Formula	Symmetry	Case	Theory	Remark	Result
Ge3Sn2	I41	-	PBEsol	-	density of electronic states g(E) within roughly 0.4 eV on either side of the Fermi level 0.068 states/eV per atom
GeSc	Pnma	neutral interstitial Ge, calculated in a cell of 32 atoms	TASK	-	density of electronic states g(E) within roughly 0.4 eV on either side of the Fermi level 0.423 states/eV per atom
Ge2MgRu2	I4/mmm	-	SOGGA	-	density of electronic states g(E) within roughly 0.4 eV on either side of the Fermi level 0.389 states/eV per atom
InRh2Zr2	P4/mbm	neutral In-on-Rh antisite defect, calculated in a cell of 30 atoms	HSE06	-	density of electronic states g(E) within roughly 0.4 eV on either side of the Fermi level 0.468 states/eV per atom
Ru8Sc2TaV5	I4/mmm	-	r²SCAN	-	density of electronic states g(E) within roughly 0.4 eV on either side of the Fermi level 1.141 states/eV per atom; ΔE_mix vs. P4/mmm ScV3Ru4 and P4/mmm ScTa3Ru4 5.650 meV per atom
La5AuSn2	Pbam	-	r²SCAN	-	density of electronic states g(E) within roughly 0.4 eV on either side of the Fermi level 0.887 states/eV per atom
L12 AuCu3	Pm-3m	-	r²SCAN	-	density of electronic states g(E) within roughly 0.4 eV on either side of the Fermi level 0.275 states/eV per atom
AgCrSe3Sn	Cmcm	-	r²SCAN	-	density of electronic states g(E) within roughly 0.4 eV on either side of the Fermi level 0.198 states/eV per atom; degree of spin polarisation around EF 66.33 %; largest atomic spin magnetic moment 3.076 μ_B
Nb5V	C2/m	Ta atom occupying a Nb lattice site (site 3 of 3), on 1 of 20 sublattice sites	r²SCAN	-	density of electronic states g(E) within roughly 0.4 eV on either side of the Fermi level 1.381 states/eV per atom
Ca2Pt4ScSi3	C222	neutral Si-on-Pt antisite defect (site 2 of 3), calculated in a cell of 30 atoms	r²SCAN	-	density of electronic states g(E) within roughly 0.4 eV on either side of the Fermi level 0.490 states/eV per atom
Ca5MgZn2	Fmmm	neutral interstitial Zn, calculated in a cell of 32 atoms	LDA	-	density of electronic states g(E) within roughly 0.4 eV on either side of the Fermi level 0.968 states/eV per atom
HfTiMoSi6	P2	-	r²SCAN	-	density of electronic states g(E) within roughly 0.4 eV on either side of the Fermi level 0.269 states/eV per atom
Ga2N2TaTi3	P3m1	Fe atom occupying a Ga lattice site (next to 6 Ga and 6 Ti), on 1 of 8 sublattice sites	r²SCAN	-	density of electronic states g(E) within roughly 0.4 eV on either side of the Fermi level 0.424 states/eV per atom; degree of spin polarisation around EF 2.16 %; total magnetic moment per cell 1.939 μ_B; largest atomic spin magnetic moment 2.979 μ_B
Bi3Ge4InTe10	Pm	neutral Ge-on-Te antisite defect (site 10 of 10), calculated in a cell of 36 atoms	OFR2	doubtful: the average over energy may be far from the value at the Fermi level itself, and can even change the other way	density of electronic states g(E) within roughly 0.4 eV on either side of the Fermi level 0.281 states/eV per atom
delafossite AgO2Yb	-	neutral interstitial O, calculated in a cell of 28 atoms	r2SCAN+D3(BJ)	-	density of electronic states g(E) within roughly 0.4 eV on either side of the Fermi level 2.267 states/eV per atom
Ag4NbPd10Ta	Cmmm	-	LDA	-	density of electronic states g(E) within roughly 0.4 eV on either side of the Fermi level 0.464 states/eV per atom
AlAs2B7P6	P3m1	neutral vacant P site (site 3 of 6), calculated in a cell of 48 atoms	GFN1-xTB (tight binding)	-	density of electronic states g(E) within roughly 0.4 eV on either side of the Fermi level 0.187 states/eV per atom
N5Ti3Zr2	Immm	-	optPBE-vdW	-	density of electronic states g(E) within roughly 0.4 eV on either side of the Fermi level 0.442 states/eV per atom
PtZn3	Pm-3m	neutral Pt vacancy, 32-atom cell	vdW-DF2	-	density of electronic states g(E) within roughly 0.4 eV on either side of the Fermi level 0.355 states/eV per atom
N2ScZr	P4/mmm	Sb atom occupying a Sc lattice site, on 1 of 8 sublattice sites	HSE06	-	density of electronic states g(E) within roughly 0.4 eV on either side of the Fermi level 0.182 states/eV per atom
InNiSn	F-43m	neutral In-on-Ni antisite defect, calculated in a cell of 24 atoms	HSE06	-	density of electronic states g(E) within roughly 0.4 eV on either side of the Fermi level 0.277 states/eV per atom
Ni12Sb3V	P4/mmm	Al atom occupying a Ni lattice site (site 5 of 5), doped with 4.17% aluminum	r2SCAN+rVV10	-	density of electronic states g(E) within roughly 0.4 eV on either side of the Fermi level 0.778 states/eV per atom
L10 AuCu	-	-	r2SCAN+SOC	-	density of electronic states g(E) within roughly 0.4 eV on either side of the Fermi level 0.296 states/eV per atom
Au4CoRu4	I4/mmm	-	HSE06	-	density of electronic states g(E) within roughly 0.4 eV on either side of the Fermi level 0.499 states/eV per atom; degree of spin polarisation around EF 5.21 %; largest atomic spin magnetic moment 2.538 μ_B